Computed values

Within DFT-r2SCAN, As2BaMn2 [I4/mmm] is found to have a formation energy from the elements of -0.99 eV/atom.